Calculated properties

crystal  space group  case  method  remark  result
a-InGaZnO (In:Ga:Zn = 1:3:6)  -  Zn atom (neighbours O at 1.96, 2.00, 2.12 and 2.16 Å; H at 1.72 Å; nearest metal Zn at 3.16 Å; 1.72 Å from the defect) at interstitial H (charge 0; as H on metal; nearest metals Zn at 1.7 Å, Zn at 1.7 Å, Ga at 2.5 Å, Zn at 2.9 Å and In at 3.4 Å)  r2SCAN meta-GGA  a learned potential made the glass; the structure isn't a minimum in HSE06; the isotropic part lacks core polarization; this form is never the stable one in HSE06  ⁶⁷Zn isotropic hyperfine parameter A$_{iso}$ -13.1 MHz; ⁶⁷Zn hyperfine coupling A$_{xx}$ (smallest-magnitude principal value) 4.2 MHz; intermediate-magnitude principal value of the ⁶⁷Zn hyperfine tensor -16.9 MHz; principal value of A(⁶⁷Zn) with the largest magnitude -26.7 MHz
an SnS-type monolayer of GeS  -  at -2% strain along the armchair axis with the other axis held, uniform polarization reversal at fixed lattice, s is the path length over all atoms  r²SCAN+rVV10  not checked against measurements  ΔE at s = 0.2 Å relative to the starting configuration 86.8 meV per 4-atom cell; ΔE at s = 0.41 Å relative to the starting configuration 354.6 meV per 4-atom cell; ΔE at s = 0.64 Å relative to the starting configuration 525.1 meV per 4-atom cell; ΔE at s = 1.02 Å relative to the starting configuration 284.4 meV per 4-atom cell; ΔE at s = 1.35 Å relative to the starting configuration 244.3 meV per 4-atom cell
hexafluorobutadiene adsorbed on Si(100)-(2×1), with one Cl on each dimer atom  -  adsorbed without dissociation, 0.85/nm²  rev-vdW-DF2//r²SCAN+rVV10  not checked against measurements  adsorption energy E$_{ads}$ (negative = exothermic) -0.27 eV
Ir2Si-terminated MnP-type IrSi(101) / 7 atomic planes of N-terminated rock-salt TiN(111) / Ir2Si-terminated MnP-type IrSi(101) junction  -  stacking sequence from the bottom, 4:14:4 surface-cell match, coherency strain at most 1.5%, relative azimuthal rotation of close-packed rows between neighbours 9° then 9°, untwinned leads of identical orientation  LAK + Landauer transport  the same calculation in r2SCAN missed its lab check on sharp joins of pure metals; an idealized interface; may not be converged  RA product 12.0 fΩ m²; average electron reflection coefficient 73.9 %; Landauer conductance per unit area 0.06147 ×10¹⁵ S/m²
SiC  P63mc  recoiling Si atom, 4H polytype, on one of the polytype's inequivalent sites, bonded to 4 C, 192-atom cell at 0 K, kicked along [0 1 -1 0.21], 68° from pointing at a bonded neighbour, on a line that passes 1.7 Å from the Si atom 2.6 Å ahead, one trajectory after a recoil of 24.8 eV  r²SCAN molecular dynamics  -  final N$_{vac}$(C) 0.00; final N$_{vac}$(Si) 1; residual misplaced atom count (interstitial, shifted or anti-site) 1; number of same-species replacements 0.00; final displacement of the primary knock-on atom 3.7 angstrom
LiIrGa$_{2}$  Fm$\bar{3}$m  -  PBEsol + Boltzmann transport with electron-phonon scattering  the same calculation in r2SCAN missed its lab check  phonon-limited electrical resistivity at 295 K 16.7 μΩ cm; electron mean free path λ at 295 K, from the ρλ product and the phonon-limited resistivity 4.84 nm
oxygen vacancy (V_O) in amorphous indium gallium zinc oxide with In:Ga:Zn = 1:4:1  -  sample mean  r²SCAN + transition-state theory  a learned potential made the glass; not checked against measurements  activation energy of the defect's diffusivity at charge +2, 100 to 400 °C 1.37 eV
the gas-phase dissociative electron attachment e⁻ + AlHCl → AlH⁻ + Cl  -  -  B2GP-PLYP-D3(BJ)//ωB97X-D3(BJ)  not checked against measurements  thermochemical onset at 0 K 3.54 eV
monoclinic P21/c ZrO$_{2}$ co-doped with Si (6.25%) and Sn (6.25%) on the cation sublattice  -  fully relaxed, single Zr$_{28}$Si$_{2}$Sn$_{2}$O$_{64}$ SQS  r²SCAN+rVV10  the monoclinic phase is strongly distorted; a more distorted form of the stress-free monoclinic phase is lower  density 5.780 g/cc; effective polar phonon wavenumber 350 cm⁻¹
2H-phase WSe$_{2}$ (P63/mmc) with 3.12% Nb-for-W substitution (dopant concentration 5.0×10²⁰ cm⁻³)  -  bulk layered structure, superlattice of neutral dopant atoms, dopant-free r2SCAN+rVV10 cell parameters  r²SCAN+rVV10  not checked against measurements; rough, as the carriers share unlike valleys  mean Δa/a$_{0}$ (free cell) -0.017 %; c-axis lattice strain upon cell relaxation -0.513 %; basal-plane strain upon cell relaxation 0.231 %; dopant lattice expansion coefficient β = (Δa/a)/N -0.33 Å3; calculated lattice-strain component of ΔE$_{g}$ upon doping -0.027 eV
a-In-Zn-O (cation ratio In:Zn = 5:1)  -  O atom (bonded to 2 In and 2 Zn; 2.93 Å from the defect) at an O vacancy (charge +2; the missing O was bonded to 4 In; nearest metals In at 2.1 Å, In at 2.2 Å, In at 2.4 Å, In at 2.8 Å and In at 3.6 Å)  r2SCAN meta-GGA  such values missed their lab check; a learned potential made the glass  NQCC C_Q for ¹⁷O -2.91 MHz; EFG asymmetry parameter η 0.58
gas-phase reaction InH2Cl → InH + HCl  -  -  r²SCAN-D4//PBE0-D3(BJ)  not checked against measurements  ΔH^‡(298 K), single step 163.1 kJ mol⁻¹
Rh$_{2}$P  Fm$\bar{3}$m  -  r²SCAN + spin-orbit coupling + Boltzmann transport  the same calculation in r2SCAN missed its lab check  phonon-limited electrical resistivity at 295 K 3.96 μΩ cm; phonon-limited electrical resistivity at 373 K 5.17 μΩ cm; phonon-limited electrical resistivity at 673 K 9.70 μΩ cm
InP  F$\bar{4}$3m  under [110] uniaxial tensile stress  r2SCAN meta-GGA  -  deformation energy ΔE at 15% strain in tension 126.2 meV atom⁻¹; deformation energy ΔE at 17.5% strain in tension 162.7 meV atom⁻¹; deformation energy ΔE at 20% strain in tension 200.8 meV atom⁻¹; deformation energy ΔE at 22.5% strain in tension 239.8 meV atom⁻¹; deformation energy ΔE at 24.1% strain in tension 264.3 meV atom⁻¹; deformation energy ΔE at 25% strain in tension 278.4 meV atom⁻¹
a-InGaZnO (In:Ga:Zn = 2:1:2)  -  H atom (neighbours Zn at 1.68 Å (which has 4 O), Ga at 1.99 Å (4 O); nearest O at 2.15 and 2.41 Å) with the most spin in its sphere at interstitial H (charge 0; as H on metal; nearest metals Zn at 1.7 Å, Ga at 2.0 Å, In at 2.9 Å, In at 3.0 Å and Ga at 3.2 Å)  r2SCAN meta-GGA  a learned potential made the glass; the structure isn't a minimum in HSE06; this form is never the stable one in HSE06  s-orbital spin population in the atom's PAW sphere 0.198 electrons
gas-phase dissociative electron attachment e⁻ + Sn(OH)(OiPr) → Sn(OiPr)⁻ + OH  -  -  B2GP-PLYP-D3(BJ)//ωB97X-D3(BJ)  not checked against measurements  thermochemical onset at 0 K 3.19 eV
zinc-blende GaAs  F$\bar{4}$3m  Zr$_{\mathrm{Ga}}$, defect charge of +1  r2SCAN meta-GGA  -  average Bader charge of 4 As atoms 2.6 Å from the defect center -0.91 e; average Bader charge of 12 Ga atoms 4.1 Å from the defect center 0.67 e; net atomic charge from Bader analysis for one As atom 4.7 Å from the center of the defect -0.66 e
α-cristobalite SiO2(101) with 4.9 single silanols per nm²  -  band of the twist of CH2 bonded to C and Si (mixed with the rock of CH3 bonded to C; the higher in wavenumber of 2 such; one mode per cell) at the reacting site after the step O-H* + Si(nPr)(OMe)3 → O-Si(nPr)(OMe)2* + MeOH, 1.6 nm² cell  GGA-PBEsol  not checked against measurements; the product may have lower forms; rough, from few k-points  integrated IR absorption intensity per cell, summed over both in-plane polarisations 7.4 km/mol
CoSi2  Fm-3m  free-standing 1.84 nm thick (111) film, 18 atomic layers, both faces Si-terminated and cut 0.77 Å above the next Co layer, 300 K, current along [10-1]  RPBE on rescaled r²SCAN geometries  not checked against measurements  Sharvin conductance per unit width with E$_{F}$ shifted by -0.2 eV 19.1 G₀/nm; Sharvin conductance per unit width with E$_{F}$ shifted by -0.1 eV 19.6 G₀/nm; Sharvin conductance per unit width with E$_{F}$ shifted by +0.1 eV 17.8 G₀/nm; Sharvin conductance per unit width with E$_{F}$ shifted by +0.2 eV 14.8 G₀/nm
complex of one oxygen vacancy and 2 hydrogen atoms near the a-HfO$_{2}$/a-InGaZn$_{4}$O$_{7}$ interface  -  d$_{int}$ = 2.7 Å (in a-InGaZn$_{4}$O$_{7}$, from interface #1)  r2SCAN meta-GGA  one site in one model; includes a wider rearrangement of the stack; a lower structure may be missing; the passivant doesn't stay bonded at the defect; not checked against measurements  DFT reaction energy of passivation against H$_{2}$ molecules, E$_{F}$ at mid-gap in amorphous InGaZn$_{4}$O$_{7}$ (negative values exothermic) -3.01 eV
amorphous Al$_{2}$O$_{3}$ with 7.2×10¹⁴ OH/cm²  -  reaction Mo(CO)6 → Mo(CO)5* + CO at a full inhibitor layer of (dimethylamino)trimethylsilane (bound by SiMe3(NMe2) + H* → SiC3H9* + C2H7N; 2.7 per nm²), less one molecule per cell,, simulation cell cross-section 1.11 nm²  HSE06-D3(BJ)//r²SCAN+rVV10  not checked against measurements; one patch of a glass that a learned potential made; the slab has a lower form  ΔE‡ relative to the separated reactants 0.54 eV; activation energy E$_{a}$ referenced to the adsorbed state 1.29 eV; reaction energy with the products still adsorbed, referenced to the separated reactants -0.31 eV; overall reaction energy, separated reactants to separated products 0.02 eV
underdense amorphous InGaZnO$_{4}$ of density 4.75 g/cm³  -  O atom (bonded to 2 In and 1 Ga; 3.83 Å from the defect) at interstitial H (charge -1; as a hydroxyl; nearest metals Zn at 2.4 Å, In at 2.7 Å, Ga at 3.0 Å, Zn at 3.4 Å and Zn at 4.0 Å)  HSE06 on r²SCAN geometries  such values missed their lab check; a learned potential made the glass; metals trap two of the electrons, and in HSE06 such forms are almost never as stable as charge +1; includes a lasting rearrangement of the glass  NQCC C_Q for ¹⁷O 5.57 MHz
a-InGaZnO (In:Ga:Zn = 3:1:2)  -  O atom (bonded to 2 In and 1 Zn; 3.34 Å from the defect) at interstitial H (charge -1; as a hydroxyl; nearest metals Zn at 2.3 Å, Zn at 2.5 Å, In at 2.8 Å, In at 2.8 Å and Zn at 2.9 Å)  LAK on r²SCAN geometries  such values missed their lab check; a learned potential made the glass; it may ionize in a larger cell; metals trap two of the electrons, and in HSE06 such forms are almost never as stable as charge +1  NQCC C_Q for ¹⁷O -2.22 MHz
wurtzite CdSe  P63mc  As on Se's site, with the pure elements as reservoirs  rev-vdW-DF2 with HSE06 band edges  not checked against measurements  defect formation energy E^f for a mid-gap Fermi level 2.02 eV; stable charge state q at midgap E$_{F}$ -1 e
a-In-Ga-O (cation ratio In:Ga = 1:5)  -  O atom (bonded to 1 In and 2 Ga; 2.74 Å from the defect) at an O vacancy (charge 0; the missing O was bonded to 3 Ga; nearest metals Ga at 1.4 Å, Ga at 1.5 Å, Ga at 2.3 Å, Ga at 2.7 Å and Ga at 3.4 Å)  HSE06 on r²SCAN geometries  such values missed their lab check; a learned potential made the glass; includes a lasting rearrangement of the glass  NQCC C_Q for ¹⁷O 5.57 MHz
amorphous HfO$_{2}$ with 6.7×10¹⁴ OH/cm²  -  reaction C5H13O3Si* + H* → C5H14O3Si at a full inhibitor layer of trimethoxy(propyl)silane (bound by Si(nPr)(OMe)3 + H* → SiC5H13O2* + CH4O; 2.5 per nm²), simulation cell cross-section 1.19 nm²  ωB97M-V//r²SCAN+rVV10  r2SCAN+rVV10 missed its lab check on layers' densities and losses; one patch of a glass that a learned potential made  ΔE$_{rxn}$ to the adsorbed products 1.21 eV; overall reaction energy to the desorbed, non-interacting products 2.36 eV; desorption energy of the gaseous by-product 1.15 eV
reaction cyclo[C(CH3)CH2CH2CHCH]* → MeCpH* + H* on Si-terminated PtSi(011) (axes b < a < c)  -  MeCpH: 1-methylcyclopentadiene  optB88-vdW//rev-vdW-DF2  not checked against measurements  reaction energy E$_{rxn}$, non-interacting separate adsorbates -0.42 eV
bare (0001) face of ruthenium  -  reaction C2H5O* + H2O → EtOH + OH* at a full inhibitor layer of ethanol (bound by EtOH → C2H5O* + ½ H2; 5.7 per nm²), surface cell area 1.57 nm², p = 10 Pa  transition-state theory on optB88-vdW//r²SCAN+rVV10  r2SCAN+rVV10 missed its lab check on layers' densities and losses; a barrierless path may exist  log10(k_−1/s⁻¹) for the reverse step at 250 °C 12.8; lg of the reactive collision probability at the surface at 250 °C -2.8
subsurface interstitial N under the Al/Sc-terminated Al3Sc(111) surface  -  1.1 N atoms/nm², most stable site up to 2.15 Å deep  BEEF-vdW on rescaled rev-vdW-DF2 geometries  the same calculation in rev-vdW-DF2 missed its lab check on pure metals  incorporation energy of N with μ_N = E(NH$_{3}$) − 3/2 E(H$_{2}$) (gas-phase molecules, negative when exothermic) -0.21 eV; energy relative to adsorbed N 0.11 eV
SiCl$_{2}$ on clean TiN(100)  -  adsorbed without dissociation, 0.86/nm²  rev-vdW-DF2  the same calculation in r2SCAN+rVV10 missed its lab check  adsorption energy E$_{ads}$ (negative = exothermic) -2.24 eV
Si-doped SnO$_{2}$ (P42/mnm, 6.25% of Sn sites substituted, 1.7×10²¹ cm⁻³)  -  without spin-orbit coupling, periodic arrangement of neutral dopant atoms, undoped bulk r2SCAN cell dimensions  r2SCAN meta-GGA  not checked against measurements  calculated E$_{C}$ − E$_{V}$ of the undoped host 1.787 eV; calculated gap between occupied and unoccupied bands of the doped supercell at the sampled k-points 1.532 eV
Ti on Hf's site in a stack of orthorhombic Hf0.5Zr0.5O2 between TiN(111) electrodes with 5.6 more O per nm²  -  7.7 Å from the electrode's outer plane at interface 1, in the orthorhombic Hf0.5Zr0.5O2, at a site bonded to 7 O, 6.3×10¹³ per cm²  r2SCAN meta-GGA  one site in one model; a level is partly filled, so the charge isn't a whole one  defect-induced gain in Bader electrons of the electrode -0.38; net atomic charge of Ti from Bader analysis 2.05 e